compound	case	method	maximum attractive force on the departing Al atom [eV/Å]	upward displacement of the Al atom at maximum force [Å]	polar emission angle as the Al comes clear of the surface [°]	tangential kinetic energy of the aluminum atom as it breaks free of the surface [eV]	Ek(slab) when the Al gets clear of the surface [eV]	max. displacement in the slab as the Al gets clear [Å]
O-modified Al(111) (1.2 O nm⁻² added to the bare surface)	recoil ejection of Al from the surface, kick along the outward normal to the Al atom, which has 9 Al-Al and 1 Al-O bonds to the surface and lies 0.76 Å below the highest atom, 0.83 nm² cell at 0 K, one trajectory after a recoil of 5.224 eV	r2SCAN molecular dynamics	1.51	2.58	30	0.09	0.22	0.74